Computed values

wurtzite GaN, substitutional cadmium on the gallium site adjacent to substitutional cadmium on the gallium site, charge +1, spin 3/2, about C1 symmetry, nucleus: N with 3 Ga at 1.94 to 1.96 Å and 1 Cd at 2.23 Å, 3.6 Å from the atom with the most spin by HSE06 -> ¹⁴N HFC principal value Aii (lowest in magnitude) -2.13 MHz, intermediate-magnitude principal value of the ¹⁴N hyperfine tensor -2.46 MHz, ¹⁴N HFC tensor principal value of greatest magnitude 22.7 MHz, core-polarization contribution to the ¹⁴N isotropic hyperfine coupling constant -8.66 MHz
wurtzite AlN [P63mc], Zr on Al's site next to a vacancy of Al, charge +1, spin 3/2, about Cs symmetry, nucleus: N with 2 Al at 1.84 to 1.85 Å and 1 Zr at 1.96 Å, 3.27 Å from the atom with the most spin by HSE06 (remark: the ground state is unsure) -> ¹⁴N HFC principal value Aii (lowest in magnitude) 3.25 MHz, intermediate-magnitude principal value of the ¹⁴N hyperfine tensor 3.25 MHz, ¹⁴N HFC tensor principal value of greatest magnitude 10.0 MHz, core-polarization contribution to the ¹⁴N isotropic hyperfine coupling constant -2.41 MHz